Al₆Ni (R-3, no. 148), neutral Al vacancy (V_Al), 63-atom simulation cell, Ni-rich chemical potentials by OFR2 (remark: doubtful: it includes the strain energy of another functional's geometry) → formation energy 0.57 eV
PdKRb₂F₆ (I4/m, no. 87), neutral Rb vacancy (V_Rb), 30-atom cell, chemical potentials of the pure elements by optB88-vdW (remark: doubtful: it includes the strain energy of another functional's geometry) → formation energy 4.31 eV
Ga₇InAs₂Sb₆ (P1, no. 1), neutral As vacancy (V_As) (next to 2 Ga and 2 In), 32-atom cell, chemical potentials of the pure elements by LDA (remark: doubtful: it includes the strain energy of another functional's geometry) → formation energy 2.51 eV
Y2Sc4InN7 (C2/m), neutral Sc vacancy (site 1 of 2), 42-atom cell, from the pure elements by AM05 (remark: doubtful: it includes the strain energy of another functional's geometry) → formation energy 9.34 eV
triclinic Bi₂Rh, neutral O interstitial (Oᵢ), 24-atom simulation cell, Bi-rich chemical potentials by SCAN (remark: doubtful: it includes the strain energy of another functional's geometry) → formation energy -0.39 eV
Al₂Ni₃Pt₄ (C2/m, no. 12), neutral Ni vacancy (V_Ni) (next to 4 Al and 8 Pt), 36-atom cell, chemical potentials of the pure elements by PBEsol → formation energy 0.61 eV
AlZnY₂ (Amm2, no. 38), neutral Zn vacancy (V_Zn), 24-atom cell, chemical potentials of the pure elements by r²SCAN+D3(BJ) → formation energy 1.86 eV
TlSe-type GaInSe₂, neutral Ga vacancy (V_Ga), 32-atom cell, chemical potentials of the pure elements by HSE06 (remark: doubtful: it includes the strain energy of another functional's geometry) → formation energy 3.77 eV
ScCuIn (P63/mmc), neutral In vacancy, 36-atom cell, from the pure elements by MACE-MPA-0 (machine-learned potential) → formation energy 2.13 eV
Co₂BaP₂O₈ (R-3, no. 148), neutral Co vacancy (V_Co), 52-atom cell, chemical potentials of the pure elements by r²SCAN+rVV10 (remark: doubtful: it includes the strain energy of another functional's geometry) → formation energy 0.35 eV
Ba2YAuO6 (Fm-3m), neutral Y-on-Au antisite, 40-atom cell, from the pure elements by mBEEF (remark: doubtful: it includes the strain energy of another functional's geometry) → formation energy -5.32 eV
Cd₃Mg₂S₅ (R3m, no. 160), neutral Mg vacancy (V_Mg) (site 1 of 2), 30-atom cell, chemical potentials of the pure elements by PET-OMat-S (machine-learned potential) → formation energy 5.56 eV
cadmium monoxide (Pmmn, no. 59), neutral O vacancy (V_O) (site 1 of 2), 24-atom simulation cell, Cd-rich chemical potentials by AM05 (remark: doubtful: it includes the strain energy of another functional's geometry) → formation energy 0.47 eV
Cu₁₀HfY (Pmmm, no. 47), neutral Cu vacancy (V_Cu) (site 1 of 5), 24-atom cell, chemical potentials of the pure elements by PBEsol → formation energy 0.98 eV
SnGe₁₃ (Imm2, no. 44), neutral Ge vacancy (V_Ge) (site 1 of 7), 28-atom simulation cell, Ge-rich chemical potentials by r2SCAN → formation energy 2.01 eV
TaZr₃Se₈, neutral Se vacancy (V_Se) (site 3 of 4) in a sheet, 36-atom cell, chemical potentials of the pure elements by PET-OMat-S (machine-learned potential) → formation energy 2.44 eV
Pd3NiSi4 (Pm), neutral Pd vacancy (site 2 of 3), 32-atom cell, from the pure elements by r²SCAN+SOC (remark: doubtful: it includes the strain energy of another functional's geometry) → formation energy 2.36 eV
CdZn2S2Se (R3m), neutral Se vacancy, 24-atom cell, from the pure elements by r2SCAN → formation energy 1.88 eV
Ti₃ZrO₈ (P-4m2, no. 115), neutral Ti vacancy (V_Ti) (site 1 of 2), 48-atom cell, chemical potentials of the pure elements by SevenNet-l3i5 (machine-learned potential) → formation energy 14.45 eV
MgFeAlO4 (Imma), neutral Fe-on-Mg antisite, 28-atom cell, from the pure elements by r2SCAN → formation energy 3.41 eV
Rh₉Y₂Ca (C2/m, no. 12), neutral Rh vacancy (V_Rh) (site 1 of 3), 36-atom cell, chemical potentials of the pure elements by HSE06 (remark: doubtful: it includes the strain energy of another functional's geometry) → formation energy 2.12 eV
Pt₂VSe₄Te₂ (C2/m, no. 12), neutral antisite vanadium on the Te sublattice, 27-atom cell, chemical potentials of the pure elements by optB88-vdW (remark: doubtful: it includes the strain energy of another functional's geometry) → formation energy 1.06 eV
Cd₇MgSe₆Te₂ (C2, no. 5), neutral Li interstitial (Liᵢ), 32-atom cell, chemical potentials of the pure elements by vdW-DF-cx (remark: doubtful: it includes the strain energy of another functional's geometry) → formation energy -0.31 eV
Zn₅Hg₂Se₂Te₅ (P1, no. 1), neutral antisite Te on the Se sublattice (Te_Se) (next to 4 Zn), 28-atom cell, chemical potentials of the pure elements by r²SCAN+D4 → formation energy 0.44 eV